DFT results

Q: What does PET-MAD-S 1.6+D3(BJ) (machine-learned potential) give for MgCd4ZnTe6 (Cm)?
A: The formation energy is -0.63 eV/atom.

Q: What does PBE give for TiPbCSn (P3m1)?
A: The formation energy is 0.80 eV/atom.

Task: estimate the PBE result for KScRu2O6 (Amm2).
Answer: formation energy -1.54 eV/atom

Q: What does PBEsol give for LiAuCo2O4 (C2/m)?
A: The formation energy is -1.11 eV/atom.

Q: What does PBE give for ZrSi5C6 (P3m1)?
A: The formation energy is -0.14 eV/atom.

Task: estimate the rev-vdW-DF2 result for HfPtSe4 (P2/m).
Answer: formation energy -0.78 eV/atom

Task: estimate the PET-OMat-S+D3(BJ) (machine-learned potential) result for ordered Mg0.5Zn0.5Se (R3m).
Answer: formation energy -0.92 eV/atom

Q: What does PBE+D3(BJ) give for Ca6As3Br2Cl (P31m)?
A: The formation energy is -1.64 eV/atom.